Calculated properties

At the r²SCAN+rVV10 level, LiMn2VO6 [R3] shows an energy of formation of -2.33 eV/atom.
At the r²SCAN+U level, LiCuNiF5 [C2/c] shows an energy of formation of -2.29 eV/atom.
According to r²SCAN+U, CsMnF6 [Pa-3] has an energy of formation of -2.40 eV/atom.
At the DFT-PBE level, bismuth vanadate (BiVO4) [P2_1/m] shows an energy of formation of -1.88 eV/atom.